vdW-DF-cx predicts that YScSe2I2 [P2_1/m, #11] has a volume of 32.2 Å³ per atom.
r2SCAN+rVV10, with polar phonons by Feynman's polaron predicts that KMgP [P4/nmm] has a mass of the electrons' large polaron of 0.277 mₑ and a mass of the holes' large polaron of 1.562 mₑ.
DFT (r2SCAN) gives potassium aluminium tetrafluoride [P2_1/c, #14] an energy above competing phases of -5 meV/atom.
phonons alone in r2SCAN, at 300 K predicts that TiNbS2 [P-6m2, #187] has a mean free path of electrons at 300 K in r2SCAN of 6.1 nm.
hybrid DFT (HSE06) gives Cs3AuGe4 [Pmmn, #59] a theoretical least direct gap of 1.45 eV.
DD-r2SCANH with spin-orbit coupling predicts that ZnGa2TiN4 [I-42m] has a theoretical band gap of 4.26 eV.
DFT (r2SCAN) predicts that Ir2BeB2 [I4/mmm, #139] has a density of 13.86 g/cm³, a cohesive energy of 6.55 eV/atom and a states at Fermi level of 0.146 per eV per atom.
DFT (r2SCAN) predicts that marcasite-type osmium diphosphide has a density of 9.44 g/cm³, an energy above competing phases of -129 meV/atom and a cohesive energy of 5.57 eV/atom. When it is measured, the density is 9.531 g/cm³ (300 K).
DFT (r2SCAN) predicts that CaZnTi2O6 [P4_2/nmc, #137] has a formation energy of -3.04 eV per atom.
hybrid DFT (HSE06) gives LiTeF5 [I4, #79] a theoretical band gap of 7.08 eV.
r2SCAN+rVV10 predicts that Cd2SbBF4 [P2_12_12_1, #19] has a net magnetic moment of 0.00 μB per atom.
a calculation of effective masses (r2SCAN on HSE06's structure, without spin-orbit coupling) gives HgAl2S4 [I-4] a distance from the holes' edge to the other spin's of 0.00 eV.
r2SCAN+rVV10, averaged at 300 K predicts that cubic perovskite thallium manganese trichloride has a mean hole mass of 2.56 mₑ.
r2SCAN+rVV10 gives ZnBe2I4Br2 [P4_2/m, #84] a hole mass in the heaviest direction of 19.01 mₑ, a holes' distance to the next band at their edge of 0.00 eV, an electrons' least distance to the next band, among the states near their edge of 0.00 eV, a holes' least distance to the next band, among the states near their edge of 0.00 eV, a distance from the electrons' edge to the other spin's of 0.00 eV and a distance from the holes' edge to the other spin's of 0.00 eV.
DFT (r2SCAN) predicts that RaPd2P2 [P4/mmm, #123] has a net magnetic moment of 0.00 μB per atom.
hybrid DFT (HSE06) predicts that LuYCl3 [C2/m] has a theoretical least direct gap of 1.43 eV.
the learned potential PET-MAD, at its own relaxed structure and not DFT's predicts that RhSi2P2 [P2_1, #4] has a volume in a learned potential, at its own relaxed structure of 16.25 Å³ per atom, a formation energy in a learned potential, at its own relaxed structures of -0.409 eV per atom and an energy above rivals in a learned potential, at its own relaxed structures of 122 meV per atom.
r2SCAN, on the structure from r2SCAN+rVV10, of the electrons alone gives NaPt2Se3 [R-3m, #166] a refractive index in r2SCAN of 3.270 and a birefringence in r2SCAN of 1.058.
PBEsol with the coupling to phonons predicts that NaSrHg2Sn2 [P-6m2, #187] has a Sommerfeld coefficient γ of 9.95 mJ/(mol K²).
r2SCAN, of the electrons alone, at long wavelengths predicts that K2GeF6 [P-3m1] has a birefringence of 0.012 and a refractive index of 1.434. Experiment gives it a refractive index of 1.383 (at 589 nm, middle principal value).
DFT (r2SCAN) predicts that Li3PdSi2 [I4_1/amd, #141] has a highest vibration at Γ, without the longitudinal shift of 466 cm⁻¹, a lowest optical vibration of 96 cm⁻¹ and a root-mean-square frequency of the vibrations of 311 cm⁻¹.
r2SCAN+rVV10 predicts that CsBi2CuS4 [Cmc2_1, #36] has a density of 5.96 g/cm³, an energy above competing phases of 3 meV/atom and a cohesive energy of 3.46 eV/atom.
hybrid DFT (HSE06) predicts that aluminium antimonate [I4_1md, #109] has a net magnetic moment of 0.00 μB per atom.
r2SCANh predicts that Sc3RuC4 [Immm, #71] has a net magnetic moment of 0.00 μB per atom.
hybrid DFT (HSE06) predicts that ZnAsSe3 [R-3, #148] has a theoretical least direct gap of 1.82 eV.
DFT (r2SCAN) predicts that LiAlSnSe4 [I-4] has a theoretical least direct gap of 2.40 eV and a theoretical band gap with spin-orbit coupling of 2.25 eV.
DFT (r2SCAN) predicts that BaMn2Sb2 [I4/mmm, #139] has a net magnetic moment of 0.00 μB per atom.
r2SCAN+D3 gives KNH2 [P21/m] a density of 1.81 g/cm³ and an energy above competing phases of -108 meV/atom. In experiments on KNH2 (P21/m), the density is 1.59 g/cm³.
DFT (r2SCAN) gives ZrMoP [P-62m, #189] a density of 7.57 g/cm³, an energy above competing phases of -35 meV/atom, a cohesive energy of 5.98 eV/atom and a states at Fermi level of 0.38 per eV per atom.
DFT (r2SCAN) gives ThBeB5 [P4mm] a formation energy of -0.41 eV per atom.
r2SCAN+rVV10, averaged at 300 K gives chalcopyrite AgFeSe2 a mean hole mass of 0.75 mₑ.
hybrid DFT (HSE06) gives monoclinic gallium sesquioxide a theoretical least direct gap of 4.17 eV, a density of 5.91 g/cm³ and an energy above competing phases of -320 meV/atom. In experiments on Ga2O3 (C2/m), the smallest direct gap is 4.9 eV (β, ARPES) and the density is 5.88 g/cm³ (β, X-ray density).